{"formula": "Ni(NO3)2", "sg": "P-3", "xc": "r2SCAN+U+rVV10", "remark": "the magnetic order is undecided", "net magnetic moment [μB per atom]": 0.22}
{"formula": "Zr12Sn2TcSiO32", "sg": "Fmm2", "xc": "r2SCAN", "remark": "the magnetic order is undecided", "net magnetic moment [μB per atom]": 0.06}
{"formula": "ordered Ga0.75Al1.25O3", "sg": "C2/m", "xc": "HSE06", "net magnetic moment [μB per atom]": 0.00}
{"formula": "PtCuZn2", "sg": "I4/mmm", "xc": "r2SCAN", "net magnetic moment [μB per atom]": 0.00}
{"formula": "LuBiS3", "sg": "C2/m", "xc": "r2SCAN+rVV10", "net magnetic moment [μB per atom]": 0.00}
{"formula": "Lu2Ge2O7", "sg": "C2/m", "xc": "HSE06", "net magnetic moment [μB per atom]": 0.00}
{"formula": "Ta2Pd3Te5", "sg": "Pnma", "xc": "rev-vdW-DF2", "net magnetic moment [μB per atom]": 0.00}
{"formula": "CaMgNiH4", "sg": "P213", "xc": "r2SCAN", "net magnetic moment [μB per atom]": 0.00}
{"formula": "Hf18Sn5SbO48", "sg": "P2", "xc": "r2SCAN", "net magnetic moment [μB per atom]": 0.00}
{"formula": "AgZn6AlTe2S6", "sg": "Fmm2", "xc": "r2SCAN", "net magnetic moment [μB per atom]": 0.00}
{"formula": "ordered W0.5Mo0.5C", "sg": "P-6m2", "xc": "r2SCAN", "net magnetic moment [μB per atom]": 0.00}
{"formula": "KNdCuWO6", "sg": "P21/m", "xc": "HSE06", "remark": "4f moments left out", "net magnetic moment [μB per atom]": 0.00}